Computed values

We ran DFT-HSE06 on AgCu2Sn5 (Cm) and found that its computed band gap is 0.00 eV.

When MgS (R3m) is calculated with HISS, the computed band gap is 5.13 eV.

We ran HISS on TiNb2WCo2 (I4mm) (+1.5% biaxial strain in the (001) plane) and found that its computed band gap is 0.00 eV.

We ran MGGAC on Ag2Te3 (Fdd2) and found that its computed band gap is 0.49 eV.

When PbCd2ZnSe4 (P1) is calculated with DFT-PBEsol, the computed band gap is 0.90 eV.

When MnPtPdSn (F-43m) (at 4 GPa) is calculated with DFT-PBEsol, the computed band gap is 0.00 eV.

We ran DFT-HSE06 on Ta7Ni (Im-3m) and found that its computed band gap is 0.00 eV.

When Fe2PtNi4 (Imm2) is calculated with DFT-HSE06, the computed band gap is 0.00 eV.

We ran MS0 on ZrCoNiZn (F222) (+1.5% biaxial strain in the (110) plane) and found that its computed band gap is 0.00 eV.

When B2 TiAu (Pm-3m) (at 5 GPa) is calculated with LDA (VWN), the computed band gap is 0.00 eV.

We ran DFT-HSE06 on Sr4ZnCdSi4O2S12 (P-4) (+3% uniaxial strain along [100]) and found that its computed band gap is 4.24 eV.

We ran DFT-PBEsol on LuFeNO (P4/mmm) (spins up-up-down-down) and found that its computed band gap is 0.00 eV.

We ran DFT-PBEsol on Y3Rh2ZnAu2 (Ama2) (+1.5% shear strain between [100] and [001]) and found that its computed band gap is 0.00 eV.

We ran PBE0 on LiCd2InSe4 (I-42m) (+3% biaxial strain in the (001) plane, other dimensions held) and found that its computed band gap is 2.52 eV.

When TiMo2Al2 (P4/mbm) (-3.6% biaxial strain in the (110) plane, other dimensions held) is calculated with DFT-r2SCAN, the computed band gap is 0.00 eV.

We ran HSE06+D3(BJ) on ordered PtS0.4Se0.8Te0.8 (P3m1) and found that its computed band gap is 0.00 eV.